DFT results

When SnGe in Pmna is calculated with r²SCAN, the length of lattice vector a is 4.315 Å, the length of lattice vector b is 8.718 Å, the unit-cell parameter c is 6.098 Å, the density is 5.540 g/cm3, the average distance from each atom to its closest neighbor is 2.569 Å and the minimum first-shell distance around Sn is 2.653 Å.